DFT results

- Mg2GeO4 (Cmc2_1, orthorhombic), gap: HSE06, wavelength: 420, thickness: 500: r²SCAN with independent particles and HSE06's gap spread of the onset of absorption between polarisations 0.41 eV, absorption coefficient at 420 nm 0.00 per μm, limiting solar efficiency of a film 500 nm thick 0.0 %, electronic permittivity by independent particles 3.17, Abbe number 63.8
- LaPt2Si2 (P4/nmm): r²SCAN formation energy -1.19 eV/atom
- Tb2MgTiO6 (P2_1/c, monoclinic): Boltzmann equation in r²SCAN share of the lattice thermal conductivity that is tunnelling between modes at 300 K by the Boltzmann equation in r2SCAN 9.18 %, ratio of the best direction's lattice thermal conductivity to the worst's at 300 K by the Boltzmann equation in r2SCAN 1.12, lattice thermal conductivity in its worst direction at 300 K by the Boltzmann equation in r2SCAN 5.01 W/(m K), mean width of the phonons, as a share of their frequency, at 300 K by the Boltzmann equation in r2SCAN 2.46 %, mean lattice thermal conductivity in r2SCAN at 300 K 5.32 W/(m K)
- Bi2MgTiO6 (R3, rhombohedral), temperature: 300: HSE06 lattice thermal conductivity along c at 300 K by the Boltzmann equation in HSE06 2.21 W/(m K)
- BaMn2P2 (I4/mmm, tetragonal): HSE06 calculated least direct gap 1.22 eV
- KZrF5 (P2_1/c, monoclinic): PBE0, of the electrons alone, at long wavelengths birefringence 0.064, refractive index 1.405
- Er3TlS (Pnma, orthorhombic): r²SCAN (remark: 4f moments left out; the magnetic order is undecided) net magnetic moment 0.15 μB/atom
- HoPtSi (Pnma, orthorhombic): r²SCAN phonon-limited resistivity at 300 K along the best direction in r2SCAN 21.99 μΩ cm
- Ca3PdSi3 (C2/m, monoclinic), spin-orbit: if heavy: linear response in r²SCAN electron-phonon coupling λ 0.34
- Zr2TiO6 (P4_2/mnm, tetragonal): an optimally tuned hybrid with spin-orbit coupling calculated band gap 4.58 eV
- VIr2 (I4_1/amd, tetragonal): r²SCAN volume 13.8 Å³/atom
- Ti2AlSi3 (Amm2, orthorhombic): r²SCAN root-mean-square Fermi velocity 4.31 10⁵ m/s